Calculated properties

When a (101)-oriented La₂Sb surface (P4/nmm) (12.3 Å film) is calculated with LDA (remark: doubtful), the density of states within about 0.2 eV of the Fermi level is 1.335 states/eV per atom. When Hg on the Al site (next to 5 Al, 4 Co and 1 Sc) in Al₈Co₄Sc (Immm) (1 in 16) is calculated with r²SCAN+SOC, the density of states within about 0.4 eV of the Fermi level is 0.653 states/eV per atom. We ran HSE06 on Pb substituting for In (site 2 of 2) in In3AlAs2Sb2 (Amm2) (1 in 12) and found that its calculated gap between filled and empty levels is 0.000 eV. When Nb on the Hf site in CuPd₂Hf (Pmmn) (1 in 8) is calculated with PBEsol, the density of states within about 0.4 eV of the Fermi level is 0.421 states/eV per atom. When Ir3Rh3TiAl (Fmmm) is calculated with PET-OMAD-S (machine-learned potential), the shear modulus (Hill average) is 135.7 GPa, the Young's modulus (Hill average) is 347.2 GPa, the highest zone-centre vibration of the computed cell is 298.1 cm⁻¹, the energy of mixing from Ir3Rh3Al2 and Ir3Rh3Ti2 in the Pmmm structure is -7.390 meV/atom, the Poisson's ratio (Hill average) is 0.280 and the longitudinal speed of sound in a polycrystal is 5.538 km/s. We ran HSE06 on Pd on the Ru site in Ni₃RuLa₂Si₄ (P4̄m2) (1 in 4) and found that its substitution energy is 0.21 eV. When GaAl3Sb2As2 (Amm2) is calculated with AM05, the hole mass (harmonic mean over directions) is 0.159 m_e. We ran r²SCAN+rVV10 on Cu₁₂PtNi (P1̄) (remark: doubtful: it includes the strain energy of another functional's geometry) and found that its formation energy is -0.03 eV per atom. We ran r²SCAN+SOC on a (101̄0)-oriented Al₃ZnCa₃Ge₂ surface (P6̄2m) (18.1 Å film) and found that its density of states within about 0.2 eV of the Fermi level is 0.314 states/eV per atom. We ran PET-OMAD-S (machine-learned potential) on a neutral missing Al atom in Al₂Pt₃Mg₃ (P6₃/mcm) (32-atom cell, from the pure elements) and found that its formation energy is 2.23 eV. When a neutral missing Ir atom in Co₄Ir₂MoTa (Amm2) (32-atom cell, from the pure elements) is calculated with PET-OMat-S (machine-learned potential), the formation energy is 2.82 eV. We ran r2SCAN on Hf₄ScN₄ (I4/m) and found that its volume is 12.9 Å³ per atom. When Ca substituting for V in A15 V3Pd (Pm-3n) (1 in 24) is calculated with BEEF-vdW, the density of states within about 0.4 eV of the Fermi level is 1.291 states/eV per atom. We ran r2SCAN on the (001) surface of UMoC2 (Pnma) (11.0 Å film) and found that its surface energy is 3.08 J/m². We ran v2-sregTM on WTa₃C₄ (C2/m) and found that its density of states within about 0.4 eV of the Fermi level is 0.347 states/eV per atom. When a (112̄0)-oriented LaBaNO surface (R3m) (7.5 Å film) is calculated with TM, the ionization energy is 2.23 eV.